DFT results

Calculations on tetragonal Pb1 S4 W1(001) (No. 88) (11.6 Å film) with LDA yield an E_vac − E_VBM of 6.08 eV. Calculations on monoclinic La1 O9 Ta3 (No. 12) with PBE (remark: doubtful: it includes the strain energy of another functional's geometry) yield a formation energy per atom of -3.05 eV per atom. Calculations on monoclinic Au4 Br2 Cl1 N3 (No. 5) with PBE+D3(BJ) yield an average DOS within approximately ±0.4 eV of the Fermi level of 0.390 states/eV per atom. With LDA, we obtain for a free-standing 2D crystal of orthorhombic GeS (No. 62) (1 layer) (remark: doubtful: it includes the strain energy of another functional's geometry) a formation energy per atom of -0.23 eV per atom.